Simulation summary

Q: What does r2SCAN give for an O atom (bonded to 2 Ga and 1 Zn; 2.72 Å from the defect) at interstitial H (charge -1; as H on metal; nearest metals Zn at 1.6 Å, Zn at 1.8 Å, Ga at 2.8 Å, Ga at 2.9 Å and Ga at 3.1 Å) in amorphous gallium zinc oxide with an atomic Ga:Zn ratio of 1:2 (remark: not checked against measurements; a learned potential made the glass; usually not the lowest form at this charge; without the cell's charged background, about 0.2 eV higher per unit of positive charge; with the core hole its sign may differ)?
A: The initial-state O 1s binding-energy shift (relative to its element's mean in the defect-free film) is 0.21 eV and the initial-state O 1s binding-energy shift (relative to the same atom without the defect) is -0.26 eV.

Q: What does r2SCAN give for an O atom (bonded to 2 In and 1 Zn; 3.57 Å from the defect) at interstitial H (charge -1; as H on metal; nearest metals In at 1.8 Å, Ga at 3.0 Å, Ga at 3.0 Å, In at 3.0 Å and Zn at 3.1 Å) in InGaZnO4 (amorphous, low density, 4.75 g/cm³) (remark: not checked against measurements; a learned potential made the glass; usually not the lowest form at this charge; without the cell's charged background, about 0.2 eV higher per unit of positive charge; with the core hole its sign may differ)?
A: The initial-state O 1s binding-energy shift (relative to its element's mean in the defect-free film) is -0.97 eV and the initial-state O 1s binding-energy shift (relative to the same atom without the defect) is 0.00 eV.

Task: estimate the r2SCAN result for an O atom (bonded to 2 In and 2 Zn; 2.70 Å from the defect) at an O vacancy (charge 0; the missing O was bonded to 2 In and 1 Zn; nearest metals In at 1.4 Å, In at 2.1 Å, Zn at 2.2 Å, In at 3.2 Å and Zn at 3.3 Å) in amorphous In-Ga-Zn-O (In:Ga:Zn = 5:1:3) (remark: not checked against measurements; a learned potential made the glass; with the core hole its sign may differ).
Answer: initial-state O 1s binding-energy shift (relative to its element's mean in the defect-free film) 0.07 eV and initial-state O 1s binding-energy shift (relative to the same atom without the defect) 0.23 eV

Task: estimate the r2SCAN result for an O atom (bonded to 3 Ga; 2.37 Å from the defect) at an O vacancy (charge +2; the missing O was bonded to 3 Ga; nearest metals Ga at 2.4 Å, Ga at 2.4 Å, Ga at 3.0 Å, Ga at 3.2 Å and Ga at 3.5 Å) in am-Ga2O3 (remark: not checked against measurements; a learned potential made the glass; includes a lasting rearrangement of the glass; without the cell's charged background, about 0.2 eV higher per unit of positive charge; with the core hole its sign may differ).
Answer: initial-state O 1s binding-energy shift (relative to its element's mean in the defect-free film) 0.53 eV and initial-state O 1s binding-energy shift (relative to the same atom without the defect) 0.43 eV